Q: What does vdW-DF-cx give for the Al_Mg defect (site 1 of 3) in Mg3Zn5O8 (#156) (site fraction 1/9) (remark: doubtful: it includes the strain energy of another functional's geometry)?
A: The substitution energy is 0.08 eV.

Q: What does LDA give for the Sc_Zr defect in Zr2Si (#140) (site fraction 1/16) (remark: doubtful: it includes the strain energy of another functional's geometry)?
A: The substitution energy is 0.40 eV.

Task: estimate the PET-MAD-S 1.6 (machine-learned potential) result for the Se_Sb defect in InAlSb2 (#115) (site fraction 1/16).
Answer: substitution energy -0.57 eV

Task: estimate the GGA-PBEsol result for the In_Cr defect in CrMn2Te3 (#2) (site fraction 1/4).
Answer: substitution energy 0.36 eV